Computed values

r2SCAN meta-GGA predicts that tetragonal MgTi3C2N2 (I4/mmm, No. 139) has a shear modulus of 195 GPa and a Young's modulus of 463 GPa.
r2SCAN meta-GGA gives the (001) surface of monoclinic NaH2PO4 (P21/c, No. 14) a surface energy of 0.3 J/m2.
r²SCAN+rVV10 predicts that the (110) surface of tetragonal Mg4Se3S (I-42m, No. 121) has a surface energy of 0.7 J/m2.
r²SCAN+rVV10 predicts that rhombohedral Mg4NiTe4 (R3m, No. 160) has a density of 4.16 g/cm³, an energy above competing phases of 216 meV/atom and a cohesive energy of 3.16 eV/atom.
HSE06 hybrid DFT predicts that hexagonal CsSc2AsSe2 (P63/mmc, No. 194) has a calculated band gap of 0.8 eV.
G0W0 from r²SCAN gives monoclinic K2NaBiO4 (P2/c, No. 13) (against: water) a calculated band gap by G0W0 of 3.27 eV.
r²SCAN+rVV10 gives tetragonal ZnBe3O4 (I-42m, No. 121) a density of 4.10 g/cm³, an energy above competing phases of 79 meV/atom and a cohesive energy of 5.67 eV/atom.
r²SCAN+rVV10 predicts that Ca6Mg2Sb2Te5 (R-3m) has a volume of 31 Å³/atom.
DD-r²SCANH with spin-orbit coupling predicts that Cs2PbSe2 (P21/c) has a calculated band gap of 2.6 eV.
r²SCAN+U+rVV10 gives monoclinic Ti4Ge7TcF32 (Pm, No. 6) a volume of 14 Å³/atom.
r2SCAN meta-GGA predicts that the (110) surface of RbAlO2 (Fd-3m) has a surface energy of 1.1 J/m2.
r2SCAN meta-GGA gives monoclinic CsLa4Ni9ZnGe10 (Cc, No. 9) an elongation of the equilibrium shape of 1.02, a flatness of the equilibrium shape of 3.5, a share of the equilibrium shape on its main form of face of 64 %, a mean surface energy of the equilibrium shape of 0.62 J/m², a formation energy of a 5 nm particle of -0.470 eV per atom and a sphericity of the equilibrium shape of 0.70.
r²SCAN+U predicts that the neutral O vacancy (VO) in orthorhombic Mg3NiO4 (Cmmm, No. 65) (μ_O at the O-rich limit) has a defect formation energy of 6.3 eV.
r²SCAN+rVV10 gives tetragonal KCa4Co8GaGe7 (I4mm, No. 107) an energy of formation of -0.3 eV/atom.
r2SCAN meta-GGA predicts that tetragonal GaZr2SbTe2 (P-4m2, No. 115) has a volume of 23 Å³/atom.
r2SCAN meta-GGA gives the (10-10) surface of hexagonal AlTaN2 (P63/mmc, No. 194) a surface energy of 2.4 J/m2.